{"compound": "reaction [Zr(OH)4(H2O)2] + NCS⁻ + H⁺ ⇌ [Zr(NCS)(OH)3(H2O)2] + H2O in aqueous solution", "system": "ligand, in any protonation state: thiocyanate", "method": "r2SCAN-D4/SMD//B3LYP-D4 with no outer waters and a literature proton hydration energy", "remark": "not checked against measurements, and ωB97M-V/SMD's mean absolute error on binding constants is 8.1 log units", "log10 of the equilibrium constant at 25 °C": 10.5}
{"compound": "the aqueous equilibrium [Hf(OH)4(H2O)2] + C2H5NO2 ⇌ [Hf(C2H5NO2)(OH)4(H2O)] + H2O", "system": "ligand, in any protonation state: glycinate", "method": "LC-ωPBE-D3(BJ)/SMD//B3LYP-D4 with no outer waters", "remark": "not checked against measurements, and ωB97M-V/SMD's mean absolute error on binding constants is 8.1 log units", "log10 of the equilibrium constant at 25 °C": 4.3}